DFT results

[r2SCAN meta-GGA] cubic barium aluminum tantalum oxide Ba2AlTaO6 (Fm-3m): ε∞ = 4.31, lowest optical phonon frequency at Γ = 141 1/cm, maximum zone-center phonon frequency with LO-TO splitting = 782 1/cm, average frequency of the IR-active modes = 252 1/cm
[r2SCAN meta-GGA] MnZrN2 (P2/c): D_calc = 6.19 g cm⁻³, energy above the convex hull of competing phases = 60 meV atom⁻¹, atomisation energy per atom = 5.86 eV/atom
[r²SCAN+rVV10, from the optical spectrum] CaGaN (P4/nmm): free-carrier plasma frequency ωp = 4.25 eV
[HSE06 hybrid DFT] monoclinic Hg2MoO2F4 (C2): computed direct gap Eg^dir = 3.07 eV
[r²SCAN+rVV10] monoclinic TlSrPS4 (P2_1/m): lowest optical phonon frequency at Γ = 29 1/cm, maximum zone-center phonon frequency with LO-TO splitting = 592 1/cm, minimum eigenvalue of the static dielectric tensor = 7.52
[r2SCAN meta-GGA] cubic sodium vanadium oxide Na3VO4 (P-43m): net magnetization = 0.00 μB/atom
[an independent-particle absorption spectrum (r²SCAN+rVV10, shifted to HSE06's gap)] NaBaCuO3 (Cmcm), gap: HSE06, wavelength: 675, thickness: 500: computed absorption onset relative to the band gap = 0.06 eV, spread in the absorption edge across light polarizations = 0.10 eV, maximum theoretical power conversion efficiency (PCE) of a solar absorber layer 500 nm thick = 26.4 %
[HSE06 hybrid DFT] orthorhombic cadmium titanium oxide Cd2TiO4 (Pbam): average volume per atom = 11.9 Å^3/atom